Calculated properties

| Formula | Space group | expt. | Theory | Energy of formation [eV/atom] |
|---|---|---|---|---|
| W₅Si₃ | I4/mcm, no. 140 | formation enthalpy -188 kJ/mol (298 K) | r2SCAN meta-GGA | 0.00 |
| GeNb₂O₅S | Cc, no. 9 | - | r2SCANh | -2.21 |
| SrPd₃O₄ | Pm3̄n, no. 223 | - | r2SCAN meta-GGA | -1.32 |
| Sc₆C₂O₂N | C2/m, no. 12 | - | r2SCAN meta-GGA | -1.92 |